Computed values

hybrid DFT (HSE06) gives a Si vacancy near the interface of nitrided SiO2 on 4H-SiC(11-20) (2.2 Å into the 4H-SiC from interface 1) (remark: one site in one model; a metastable level; a broken-symmetry spin state; this method missed its lab check) an E<sub>t</sub> − E<sub>v</sub> (-1/-2), 4H-SiC of 2.21 eV.